DFT results

1. clean Cu(111) surface, intact adsorbed SiH3(NEt2), adsorption density 1.14 nm⁻²: r²SCAN on r²SCAN+rVV10 geometries work function Φ of the adsorbate/substrate system 3.66 eV
2. TaN(100) (cubic, clean, distorted), intact adsorbed N2H4, adsorption density 0.65 nm⁻²: r²SCAN on r²SCAN+rVV10 geometries (remark: the thin slab distorts; the surface is metastable, as it has a lower form) work function Φ of the adsorbate/substrate system 2.53 eV
3. clean Ru(0001) surface, intact adsorbed SiH2(NHtBu)2, adsorption density 0.63 nm⁻²: r²SCAN on r²SCAN+rVV10 geometries (remark: at best metastable, as a reacted form is lower) work function Φ of the adsorbate/substrate system 4.31 eV